{"formula": "ordered Na₂Si₀.₅Ge₀.₅S₂O", "sg": "Cm, no. 8", "xc": "r2SCAN", "remark": "doubtful: it includes the strain energy of another functional's geometry", "enthalpy of mixing ΔH_mix from the Cm end members Na₄SiGeO₆ and Na₄SiGeS₆ [meV atom⁻¹]": -46.10}